Compound & Space group & Theory & (1/ρ)(dρ/dT) at room temperature [% per K] & Resistivity ρ at T = 77 K [μΩ cm] & 300 K resistivity of a 8 nm line along the most conductive of the three axes [μΩ cm] & Current-weighted electron mean free path at room temperature [nm] & Transport relaxation time τ_tr (Drude model, 300 K) [fs] & Wiedemann–Franz estimate of κ_e at room temperature [W/m·K] \\
\hline
NdPdGa & Pnma & r²SCAN & 0.34 & 15 & 75 & 3.0 & 6.3 & 10 \\
V3AlC2 & P6_3/mmc & r²SCAN & 0.51 & 1.1 & 29 & 6.9 & 18 & 31 \\
Y5SbP4 & R-3m & r²SCAN & 0.38 & 4.7 & 69 & 18 & 27 & 21 \\
LaCuSi & P6_3/mmc & r²SCAN & 0.36 & 7.8 & 68 & 9.1 & 18 & 15 \\
BaCuIn2Sn & I4mm & r²SCAN & 0.34 & 4.6 & 37 & 9.6 & 11 & 33 \\
Hf2Zn & I4/mmm & r²SCAN & 0.35 & 5.9 & 38 & 4.5 & 8.4 & 23 \\
La3Te2S & P-3m1 & r²SCAN & 0.35 & 9.2 & 57 & 4.4 & 8.1 & 16 \\
LaCo2B2 & I4/mmm & r²SCAN & 0.42 & 2.9 & 31 & 6.9 & 14 & 32 \\
BaAg5 & P6/mmm & r²SCAN & 0.34 & 4.8 & 20 & 7.5 & 8.5 & 34 \\
C40 titanium disilicide & P6_222 & r²SCAN & 0.42 & 0.87 & 24 & 9.7 & 14 & 54 \\
SrGaSi & P-6m2 & r²SCAN & 0.34 & 53 & 170 & 0.98 & 1.3 & 3.4 \\
ZrTiN & Pmmn & r²SCAN & 0.40 & 4.9 & 37 & 3.4 & 7.9 & 18 \\
NdPt5 & P6/mmm & r²SCAN & 0.34 & 4.8 & 20 & 4.7 & 8.0 & 33 \\
Sr2Pd4ZnSi3 & P-4m2 & r²SCAN & 0.35 & 7.7 & 48 & 4.2 & 5.7 & 18 \\
Sr2PdPt3Al4 & P-4m2 & PBEsol with spin–orbit coupling & 0.36 & 5.5 & 36 & 6.2 & 10 & 26 \\
Sc3PtZn2 & P-3m1 & r²SCAN & 0.35 & 8.1 & 52 & 3.5 & 7.1 & 18 \\
Nb3AsTe3 & P63/m & r²SCAN & 0.36 & 23 & 100 & 4.0 & 13 & 5.3 \\
ErAl2Ge2 & P-3m1 & r²SCAN & 0.36 & 2.9 & 22 & 10 & 12 & 43 \\
CaCoSi & P4/nmm & r²SCAN & 0.38 & 3.0 & 32 & 8.8 & 16 & 36 \\
W3Mo & Immm & r²SCAN & 0.37 & 0.67 & 16 & 17 & 16 & 140 \\
BaSrGa2Si2 & P-3m1 & r²SCAN & 0.34 & 29 & 110 & 1.8 & 3.0 & 5.8 \\
Hf4C3N & Pm-3m & PBEsol with spin–orbit coupling & 0.49 & 1.2 & 26 & 12 & 14 & 53 \\
B2 HoZn & - & r²SCAN & 0.35 & 9.0 & 59 & 2.6 & 5.2 & 16 \\
B2 IrAl & Pm-3m & r²SCAN & 0.39 & 0.47 & 42 & 120 & 79 & 230 \\